DFT results

At the evGW0 level, olivine-type Mg<sub>2</sub>GeS<sub>4</sub> shows a computed band gap of 4.43 eV.